PBEsol run on Cu2PbS2Te (Imm2) finished: lattice constant a = 3.897 Å, density = 6.369 g/cm³, mean distance to the nearest neighbour = 2.379 Å, shortest distance from Cu to its first shell of neighbours = 2.200 Å, longest distance from Cu to its first shell of neighbours = 2.221 Å
r²SCAN run on ZnHg2Te3 (Cmc21) finished: density = 7.122 g/cm³, mean distance to the nearest neighbour = 2.712 Å, lattice constant a = 13.57 Å, lattice constant b = 7.846 Å, lattice constant c = 7.441 Å, mean distance from the Zn site to its 4 nearest neighbours = 2.652 Å
PET-MAD-S 1.6 (machine-learned potential) run on SnPd2Cu (P4/mmm) finished: bulk modulus = 123 GPa
PBEsol run on Na8SF6 (R-3) finished: formation energy = -2.26 eV/atom
SCAN run on Pt2AgNiSi4 (Pm), ε_biax = +3% in the (001) plane finished: density of states within about 0.2 eV of the Fermi level = 0.311 states/eV per atom
rVV10 run on C42H24N16S2 (P-1) (remark: without LO-TO splitting) finished: highest zone-center phonon = 3181 cm-1
PBEsol run on NbCuAl (Imma) finished: shear modulus (Hill average) = 103.7 GPa, Young's modulus (Hill average) = 258.8 GPa, Poisson's ratio (Hill average) = 0.248, longitudinal speed of sound in a polycrystal = 6.599 km/s, transverse speed of sound in a polycrystal = 3.818 km/s, elastic Debye temperature = 520.1 K
GW (G₀W₀@PBE) run on InAlP2 (P-4m2) finished: calculated band gap = 2.24 eV [experiment: Al0.5In0.5P (alloy, F-43m): smallest direct gap = 2.61 eV (film, 6e+17 carriers per cm³, p-type cladding layer in laser structure, photoreflectance)]
HSE06 run on YLu5Ru4Ni2 (I4/mmm), at 1.5 GPa finished: volume = 18.2 Å³/atom
HSE06 run on Cu5CoPd3Pt (Pmm2) finished: magnetic moment = 0.24 μB/atom
r²SCAN run on Sn3Bi (I-42d) finished: formation energy = 0.13 eV/atom
mBJ run on Ge2N2O (Cmc21), uniaxial strain ∥ [010]: +2% finished: calculated band gap = 4.59 eV
HSE06+D3 run on C28H10F8S4 (P21/c) finished: electron effective mass = 3.90 m_e
PBEsol run on OsP4 (C2221) finished: electron effective mass = 0.33 m_e
PBEsol+DMFT run on ilmenite NiTiO3 (R-3), uniaxial strain ∥ [0001]: +2% finished: largest lasting moment of a d shell in the paramagnet = 1.860 μB, largest instantaneous moment of a d shell = 1.901 μB
SG4 run on CaCu2O3 (Pmmn), +3% uniaxial strain along [100] finished: density of states within about 0.4 eV of the Fermi level = 0.296 states/eV per atom, energy relative to the unstrained cell = 4.693 meV/atom, uniaxial stress, positive in tension = 4.220 GPa